{"formula": "Hf(NEtMe)4 adsorbed on W(110), with half a layer of O in threefold hollows (2×1)", "case": "intact molecule, surface coverage 0.59 nm^-2", "xc": "vdW-DF2", "remark": "partly dissociated, with a bond stretched by over 18%; at best metastable, as a reacted form is lower in r2SCAN+rVV10", "shortest bond from adsorbate Hf to surface O [Å]": 2.32}
{"formula": "glassy Al₃O₃N", "case": "one H2O molecule, deepest energy well in a single cell, centered 1.6 Å from the closest atom of the undisturbed matrix, with a closest contact of 1.52 Å between H and O", "xc": "PBE0-D3(BJ) on r2SCAN+rVV10 geometries", "remark": "not checked against measurements; a learned potential made the glass; bonds of the glass change; for the intact gas, which may also react with the glass", "solution energy (from the free gas, negative if bound) [eV]": 0.33}
{"formula": "the reaction SiOC(CH3)(CHC(CH3)(O))* → acac* + Si* on Co/Si-terminated CoSi(100)", "case": "acac: acetylacetonate", "xc": "harmonic transition-state theory on r2SCAN+rVV10//rev-vdW-DF2", "remark": "the same calculation in rev-vdW-DF2 missed its lab check on barriers; the slab's lower magnetic state isn't used", "log10 of the forward rate constant in s⁻¹ (200 °C)": 2.8, "log10 of the forward rate constant in s⁻¹ (300 °C)": 4.6, "log10 of the forward rate constant in s⁻¹ (400 °C)": 5.9, "log10 of the backward rate constant in s⁻¹ (300 °C, per site at unit coverages)": 4.9}
{"formula": "wurtzite GaN", "sg": "P63mc", "case": "Bi on Ga's site", "xc": "hybrid DFT (HSE06)", "remark": "a further charge may be stable", "highest stable charge [e]": 2, "lowest stable charge [e]": 0.00}
{"formula": "Ge–N bond cleavage in Ge(OH)₃-NHGe(OH)₃ (a cluster model of an oxidized germanium nitride surface) by HF in aqueous solution", "case": "extra explicit waters: 3, etchant: 1 M, mechanism: associative", "xc": "ωB97M-V/SMD//B3LYP-D4", "remark": "this method missed its lab check", "electronic energy of the product complex relative to the separated reactants [kJ/mol]": -81.5}
{"formula": "amorphous In-Ga-Zn oxide (In:Ga:Zn = 1:3:2)", "case": "In atom (bonded to 6 O at 2.04 to 2.62 Å), defect-free, quenched sample 5", "xc": "HSE06 on r2SCAN geometries", "remark": "such values missed their lab check, which had only other elements; a learned potential made the glass", "quadrupole coupling C_Q of ¹¹⁵In [MHz]": -239}
{"formula": "decomposition of adsorbed hexafluoroacetylacetonate to adsorbed CF₃C(O)CC(CF₃)O and adsorbed H on Rh(111)", "case": "hfac: hexafluoroacetylacetonate", "xc": "RPBE//rev-vdW-DF2", "remark": "not checked against measurements", "reaction energy (each species adsorbed separately) [eV]": -0.14}
{"formula": "isolated neutral Ca–Ba atom pair", "case": "lowest electronic state found, relative to the separated-atom limit", "xc": "scalar-relativistic LDA", "remark": "not checked against measurements", "interaction energy (2.2 Å apart) [eV]": 2.848, "interaction energy (2.4 Å apart) [eV]": 1.498, "interaction energy (2.6 Å apart) [eV]": 0.825, "interaction energy (2.8 Å apart) [eV]": 0.459, "interaction energy (3 Å apart) [eV]": 0.279, "interaction energy (3.25 Å apart) [eV]": 0.150}
{"formula": "nitrogen in place of oxygen plus added hydrogen close to where amorphous Al₂O₃ meets the (001) surface of bixbyite-phase In₂O₃", "case": "0.1 Å away from interface 1, within the bixbyite In₂O₃", "xc": "HISS", "remark": "one site in one model; a metastable level in HSE06; the passivant doesn't stay bonded at the defect; the same calculation in HSE06 missed its lab check", "transition level above valence band of bixbyite In2O3 (+1/0) [eV]": 1.31}
{"formula": "zincite (ZnO)", "case": "yttrium-for-zinc substitution (Y_Zn), lowest formation energy configuration for each q", "xc": "DFT (r2SCAN)", "remark": "not checked against measurements", "lowest principal value of the elastic dipole (positive if it expands the crystal) (charge +1, Fermi level at the valence band top) [eV]": 8.1, "middle principal value of the elastic dipole (positive if it expands the crystal) (charge +1, Fermi level at the valence band top) [eV]": 12.5, "highest principal value of the elastic dipole (positive if it expands the crystal) (charge +1, Fermi level at the valence band top) [eV]": 12.5}
{"formula": "reaction cyclo[CH(CH(CH3)2)CH2CH2CH(CH3)CH2CH2]* → cyclo[C(CH(CH3)2)CH2CH2CH(CH3)CH2CH2]* + H* on Ru(10-11)", "xc": "optB88-vdW//rev-vdW-DF2", "remark": "the same calculation in rev-vdW-DF2 missed its lab check; a lower path, on which other bonds change too, may exist", "activation barrier from the adsorbed reactant [eV]": 1.41, "energy of the transition state relative to the gas-phase reactant [eV]": 0.02}
{"formula": "one Y atom on free-standing monolayer h-BN with a six-atom hole (one ring) whose 6 rim atoms each carry one H", "xc": "rev-vdW-DF2 on r2SCAN+rVV10 geometries", "remark": "not checked against measurements; assumes that the spin changes freely", "barrier to pass through the sheet from where it lands [eV]": 0.76}
{"formula": "P adatom layer on IrAl(110) terminated by both Al and Ir atoms", "case": "1.02 nm² of surface per periodic cell", "xc": "r2SCAN+rVV10//rev-vdW-DF2", "remark": "not checked against measurements", "mean formation energy per adsorbate (13.7 per nm², against PH3(g) and H2(g)) [eV]": -0.72, "mean formation energy per adsorbate (15.6 per nm², against PH3(g) and H2(g)) [eV]": -0.61}
{"formula": "one He atom on free-standing monolayer 1H-WSe2 with two Se vacancies, one in each face and as close as they can be", "xc": "RPBE-D3(0) on r2SCAN+rVV10 geometries", "remark": "r2SCAN+rVV10 missed its lab check on the few such cases measured", "adsorption energy (in its physisorption well, negative if bound) [eV]": -0.045}
{"formula": "isolated neutral He–Zr atom pair", "case": "collision: head-on, energy: CM frame, electronic state: lowest found", "xc": "scalar-relativistic PBE0", "remark": "not checked against measurements", "distance of closest approach (at 1 eV) [Å]": 1.651, "distance of closest approach (at 3 eV) [Å]": 1.436, "distance of closest approach (at 10 eV) [Å]": 1.171, "distance of closest approach (at 30 eV) [Å]": 0.911, "distance of closest approach (at 100 eV) [Å]": 0.641, "distance of closest approach (at 300 eV) [Å]": 0.4407}
{"formula": "SiO₂/GaN(11̄00)", "case": "Si atom (bonded to 4 O at 1.61 to 1.63 Å; 3.7 Å into the amorphous SiO2 from the interface) in a stack", "xc": "r2SCAN ΔSCF on HSE06 geometries", "remark": "atoms' shifts narrowly missed their lab check; one small model of the interface; the frozen core made Si's shifts 12% too large in test molecules", "core-level Si 2p binding-energy shift (relative to the mean line inside the amorphous SiO2) [eV]": 0.18}